PbVO3Cl in Pnma, at 300 K by r²SCAN+rVV10 -> frequency below which phonons contribute 50% of κ$_{L}$ 234 1/cm, frequency below which phonons contribute 90% of κ$_{L}$ 477 1/cm
SrBe$_{2}$N$_{2}$ in I4/mcm, at 600 K by r2SCAN meta-GGA -> frequency below which phonons contribute 50% of κ$_{L}$ 292 1/cm, frequency below which phonons contribute 90% of κ$_{L}$ 584 1/cm
YCrO$_{3}$ in Pnma, at 600 K by r²SCAN+U -> frequency below which phonons contribute 50% of κ$_{L}$ 79 1/cm, frequency below which phonons contribute 90% of κ$_{L}$ 263 1/cm
SrCa$_{4}$P$_{8}$ in C2/m, at 300 K by r2SCAN meta-GGA -> frequency below which phonons contribute 50% of κ$_{L}$ 64 1/cm, frequency below which phonons contribute 90% of κ$_{L}$ 171 1/cm
MnPS$_{3}$ in P$\bar{3}$1m, at 600 K by r²SCAN+rVV10 -> frequency below which phonons contribute 50% of κ$_{L}$ 42 1/cm, frequency below which phonons contribute 90% of κ$_{L}$ 96 1/cm
wurtzite-derived ZnSiN$_{2}$, at 300 K by r2SCAN meta-GGA -> frequency below which phonons contribute 50% of κ$_{L}$ 69 1/cm, frequency below which phonons contribute 90% of κ$_{L}$ 116 1/cm
Cu2MnGeS4 in Pmn21, at 300 K by r2SCAN meta-GGA -> frequency below which phonons contribute 50% of κ$_{L}$ 40 1/cm, frequency below which phonons contribute 90% of κ$_{L}$ 66 1/cm
NbAs in I4$_{1}$md, at 600 K by r2SCAN meta-GGA -> frequency below which phonons contribute 50% of κ$_{L}$ 129 1/cm, frequency below which phonons contribute 90% of κ$_{L}$ 206 1/cm
melilite-type Ba$_{2}$CoSi$_{2}$O$_{7}$, at 300 K by r²SCAN+U -> frequency below which phonons contribute 50% of κ$_{L}$ 41 1/cm, frequency below which phonons contribute 90% of κ$_{L}$ 140 1/cm
BaSrSiS$_{4}$ in P2$_{1}$/m, at 300 K by r²SCAN+rVV10 -> frequency below which phonons contribute 50% of κ$_{L}$ 43 1/cm, frequency below which phonons contribute 90% of κ$_{L}$ 189 1/cm
MgIn$_{2}$S$_{4}$ in I$\bar{4}$2m, at 600 K by r²SCAN+rVV10 -> frequency below which phonons contribute 50% of κ$_{L}$ 42 1/cm, frequency below which phonons contribute 90% of κ$_{L}$ 80 1/cm
AgIn$_{2}$SbTe$_{2}$ in I$\bar{4}$m2, at 300 K by r²SCAN+rVV10 -> frequency below which phonons contribute 50% of κ$_{L}$ 26 1/cm, frequency below which phonons contribute 90% of κ$_{L}$ 69 1/cm
CuScS2 in P3m1, at 300 K by r2SCAN meta-GGA -> frequency below which phonons contribute 50% of κ$_{L}$ 44 1/cm, frequency below which phonons contribute 90% of κ$_{L}$ 136 1/cm
Cu$_{2}$HfTeSeS in C2/m, at 300 K by r2SCAN meta-GGA -> frequency below which phonons contribute 50% of κ$_{L}$ 30 1/cm, frequency below which phonons contribute 90% of κ$_{L}$ 71 1/cm
AgCuCdSiS$_{4}$ in I$\bar{4}$, at 300 K by r2SCAN meta-GGA -> frequency below which phonons contribute 50% of κ$_{L}$ 27 1/cm, frequency below which phonons contribute 90% of κ$_{L}$ 66 1/cm
IrSi3As2 in P1, at 600 K by r2SCAN meta-GGA -> frequency below which phonons contribute 50% of κ$_{L}$ 62 1/cm, frequency below which phonons contribute 90% of κ$_{L}$ 108 1/cm